r²SCAN with semicore states predicts that an O atom (bonded to 1 Ga and 2 Zn at 1.84 to 1.93 Å) in low-density a-InGaZnO4 model with ρ = 5.24 g·cm⁻³ (defect-free, melt-quenched sample 2) (remark: such values missed their lab check; a learned potential made the glass) has a C_Q(¹⁷O) of 4.11 MHz.